Simulation summary

| compound | symmetry | functional | ΔH_mix relative to ZrTi3O8 (C222) and ZrHf3O8 (C222) [meV/atom] |
|---|---|---|---|
| ZrHfTi2O8 | #21 | DFT (PBE) | 14.39 |